{"compound": "YbNiAl2", "space_group": "Cmcm", "method": "r²SCAN", "interband ε2 (0.5 eV)": 77, "interband ε2 (0.75 eV)": 46, "interband ε2 (1 eV)": 26, "interband ε2 (1.25 eV)": 19, "interband ε2 (1.5 eV)": 22, "interband ε2 (2 eV)": 17}
{"compound": "RhPdCuSn", "space_group": "#216", "method": "r²SCAN", "interband ε2 (0.5 eV)": 39, "interband ε2 (0.75 eV)": 20, "interband ε2 (1 eV)": 13, "interband ε2 (1.25 eV)": 15, "interband ε2 (1.5 eV)": 14, "interband ε2 (2 eV)": 13}
{"compound": "Sc₄CoAu₃", "space_group": "#123", "method": "r²SCAN", "interband ε2 (0.5 eV)": 49, "interband ε2 (0.75 eV)": 27, "interband ε2 (1 eV)": 16, "interband ε2 (1.25 eV)": 8.4, "interband ε2 (1.5 eV)": 9.3, "interband ε2 (2 eV)": 8.7}
{"compound": "CaYPdAu", "space_group": "#38", "method": "r²SCAN", "interband ε2 (3 eV)": 7.7, "interband ε2 (5 eV)": 5.5}
{"compound": "Sc3AsSe2", "space_group": "C2/m", "method": "r²SCAN", "interband ε2 (0.5 eV)": 32, "interband ε2 (0.75 eV)": 14, "interband ε2 (1 eV)": 5.0, "interband ε2 (1.25 eV)": 3.0, "interband ε2 (1.5 eV)": 2.4, "interband ε2 (2 eV)": 2.6}
{"compound": "Zr₅Mn₄In", "space_group": "#123", "method": "r²SCAN", "interband ε2 (0.5 eV)": 64, "interband ε2 (0.75 eV)": 61, "interband ε2 (1 eV)": 45, "interband ε2 (1.25 eV)": 30, "interband ε2 (1.5 eV)": 24, "interband ε2 (2 eV)": 19}
{"compound": "YbNiIr", "space_group": "#74", "method": "r²SCAN", "interband ε2 (3 eV)": 13, "interband ε2 (5 eV)": 6.6}
{"compound": "ErMo₆Se₈", "space_group": "#148", "method": "r²SCAN", "interband ε2 (3 eV)": 13, "interband ε2 (5 eV)": 13}
{"compound": "Y₃Se₂S", "space_group": "#164", "method": "r²SCAN", "interband ε2 (0.5 eV)": 39, "interband ε2 (0.75 eV)": 12, "interband ε2 (1 eV)": 5.4, "interband ε2 (1.25 eV)": 3.6, "interband ε2 (1.5 eV)": 2.6, "interband ε2 (2 eV)": 1.9}
{"compound": "CaCu4P3", "space_group": "P4/mmm", "method": "r²SCAN", "interband ε2 (3 eV)": 15, "interband ε2 (5 eV)": 8.6}
{"compound": "Mg₂Rh₃P", "space_group": "#166", "method": "r²SCAN", "interband ε2 (3 eV)": 11, "interband ε2 (5 eV)": 5.4}
{"compound": "SrMgZn₂Ga", "space_group": "#107", "method": "r²SCAN", "interband ε2 (0.5 eV)": 38, "interband ε2 (0.75 eV)": 31, "interband ε2 (1 eV)": 32, "interband ε2 (1.25 eV)": 27, "interband ε2 (1.5 eV)": 21, "interband ε2 (2 eV)": 20}
{"compound": "Ti₃PtC₂", "space_group": "#194", "method": "r²SCAN", "interband ε2 (3 eV)": 16, "interband ε2 (5 eV)": 10}
{"compound": "CaMg4Ge3", "space_group": "P4/mmm", "method": "r²SCAN", "interband ε2 (0.5 eV)": 2.4, "interband ε2 (0.75 eV)": 1.9, "interband ε2 (1 eV)": 2.4, "interband ε2 (1.25 eV)": 4.2, "interband ε2 (1.5 eV)": 7.3, "interband ε2 (2 eV)": 17}
{"compound": "Y₅In₂Ga", "space_group": "#55", "method": "r²SCAN", "interband ε2 (3 eV)": 11, "interband ε2 (5 eV)": 5.8}
{"compound": "GdOs₂", "space_group": "#194", "method": "r²SCAN", "interband ε2 (3 eV)": 19, "interband ε2 (5 eV)": 10}